DFT results

crystal & functional & remark & ΔE_dimerization per dimer (negative if bound) [eV] \\
\hline
gaseous InF2(OCH3) & HSE06-D3(BJ)//r2SCAN+rVV10 & only r2SCAN+rVV10 has a lab check's verdict & -2.42 \\
gaseous AlFCl2 & rev-vdW-DF2//r2SCAN+rVV10 & only r2SCAN+rVV10 has a lab check's verdict & -1.80 \\